Calculated properties

Calculations on ordered CsNa0.5Li0.5MnTe2 (C222, orthorhombic) with DFT (r2SCAN) (remark: not the ground state) yield a directionally averaged hole effective mass (harmonic mean) of 0.625 mₑ, a maximum zone-centre phonon frequency ω_max of the modelled cell of 331.4 cm^-1, a largest atomic spin magnetic moment of 4.603 Bohr magnetons and a ΔE_mix vs. I-4m2 CsLiMnTe2 and I-4m2 CsNaMnTe2 of -2.943 meV/atom.

Calculations on AgAuN4Te2 (P-1, triclinic) with DFT (LDA) yield a directionally averaged hole effective mass (harmonic mean) of 1.779 mₑ.

With optB88-vdW, we obtain for Zn4SSe2Te (Cm) a directionally averaged hole effective mass (harmonic mean) of 0.254 mₑ.

With BEEF-vdW, we obtain for K2CaHfS4 (P2/m) a directionally averaged hole effective mass (harmonic mean) of 0.630 mₑ, a Hill shear modulus of 28.35 GPa, a Young's modulus (Voigt–Reuss–Hill average) of 69.74 GPa, a Poisson's ratio (Voigt–Reuss–Hill average) of 0.230 and a vL (polycrystal) of 4.811 km s⁻¹.

With WC, we obtain for Ag2SeI4 (I4/m, tetragonal) (remark: doubtful) a directionally averaged hole effective mass (harmonic mean) of 1.567 mₑ.

Calculations on Ca4AsPF2 (Pmm2, orthorhombic) with r2SCAN+D4 yield a directionally averaged hole effective mass (harmonic mean) of 0.381 mₑ, a maximum zone-centre phonon frequency ω_max of the modelled cell of 342.8 cm^-1 and a ΔE_mix vs. Pmmn Ca2PF and Pmmn Ca2AsF of 1.684 meV/atom.

With rVV10, we obtain for CaCdAsCl (R-3m, rhombohedral) a directionally averaged hole effective mass (harmonic mean) of 0.285 mₑ, a Hill shear modulus of 19.33 GPa, a Young's modulus (Voigt–Reuss–Hill average) of 50.14 GPa, an elastic constant C11 of 80.18 GPa and an elastic constant C12 of 35.84 GPa.

Calculations on Ga2AsPS6Se2 (P1) with r2SCAN+D3(BJ) yield a directionally averaged hole effective mass (harmonic mean) of 0.878 mₑ.

With DFT (r2SCAN), we obtain for SrPb2Br5Cl (Cm, monoclinic) (remark: doubtful) a directionally averaged hole effective mass (harmonic mean) of 2.608 mₑ.

Calculations on CaGeIn4O8 (R3m, rhombohedral) with DFT-PBEsol (remark: doubtful) yield a directionally averaged hole effective mass (harmonic mean) of 2.243 mₑ.

Calculations on ordered Ga0.25Al0.75P0.75Sb0.25 (Amm2, orthorhombic) with TASK yield a directionally averaged hole effective mass (harmonic mean) of 0.286 mₑ.

Calculations on ScAgHfS4 (Imma) with r2SCAN+rVV10 yield a directionally averaged hole effective mass (harmonic mean) of 0.398 mₑ.